## Ga₂SeS, two-dimensional (2D) nanosheet
LDA results
remark: doubtful
ionization potential: 6.2 eV

## BiSb₃Se₂Te₄, two-dimensional (2D) nanosheet, biaxial in-plane strain ε = +0.5%
HSE06@PBE results
ionization potential: 5.4 eV

## InSb₃Te₆, two-dimensional (2D) nanosheet
PBEsol results
remark: doubtful
ionization potential: 5.2 eV

## WMoSe₄ (tungsten molybdenum selenide), two-dimensional (2D) nanosheet
PBE results
ionization potential: 5.2 eV

## GaCl₃ (gallium chloride), two-dimensional (2D) nanosheet
HSEsol results
ionization potential: 8.9 eV

## As, two-dimensional (2D) nanosheet
PBEsol results
ionization potential: 5.3 eV

## BiSbSe₂Te, two-dimensional (2D) nanosheet, biaxial in-plane strain ε = +1.5%
PBEsol results
ionization potential: 5.7 eV

## GaS (gallium sulfide), two-dimensional (2D) nanosheet, uniaxially strained by +0.8% along a shortest lattice vector
HSE06@PBE results
ionization potential: 6.8 eV

## Hf4ZrSnS12, sheet
HSEsol results
ionization potential: 7.0 eV

## ZrSSe, two-dimensional (2D) nanosheet, biaxial in-plane strain ε = +0.5%
HSE06 results
remark: doubtful
ionization potential: 6.4 eV

## V2Se3Te, sheet, -2.4% biaxial strain in its plane
r²SCAN results
remark: doubtful
ionization potential: 4.8 eV

## Sn₂S₃Se, two-dimensional (2D) nanosheet, biaxial in-plane strain ε = +2%
PBE results
remark: doubtful
ionization potential: 6.3 eV

## Bi₄SeTe₅, two-dimensional (2D) nanosheet, uniaxially strained by -1% along a shortest lattice vector
PBEsol+D3 results
remark: doubtful: the k-points may have missed a band edge, or a crossing of bands
ionization potential: 5.7 eV

## PtSe₂ (platinum selenide), two-dimensional (2D) nanosheet, uniaxial strain of +0.5% in the sheet plane, transverse to the shortest primitive vector
HSEsol results
ionization potential: 6.2 eV

## In₃GaTe₂Se₂, two-dimensional (2D) nanosheet, uniaxial strain of -1% in the sheet plane, transverse to the shortest primitive vector
LDA results
remark: doubtful
ionization potential: 5.8 eV

## HfSn₂S₃Se₃, two-dimensional (2D) nanosheet
PBE results
remark: doubtful
ionization potential: 6.2 eV

## InSe (indium selenide), two-dimensional (2D) nanosheet
PBE results
ionization potential: 5.9 eV

## MoTe₂ (molybdenum telluride), two-dimensional (2D) nanosheet
LDA results
ionization potential: 5.1 eV

## Mo2SSe3, sheet
PBEsol results
remark: doubtful
ionization potential: 5.6 eV

## AsSbSeTe₂, two-dimensional (2D) nanosheet, biaxial in-plane strain ε = +6%
PBEsol results
ionization potential: 5.3 eV

## Ge₂SSe, two-dimensional (2D) nanosheet
PBEsol results
ionization potential: 4.4 eV

## Bi₂S₃ (bismuth sulfide), two-dimensional (2D) nanosheet, biaxial in-plane strain ε = +2%
PBE0@PBE results
ionization potential: 7.2 eV

## Bi₂Te₃ (bismuth telluride), two-dimensional (2D) nanosheet
LDA results
ionization potential: 5.6 eV

## PbBi₂Se₄ (lead bismuth selenide), two-dimensional (2D) nanosheet, uniaxial strain of +1% in the sheet plane, transverse to the shortest primitive vector
PBE results
ionization potential: 6.0 eV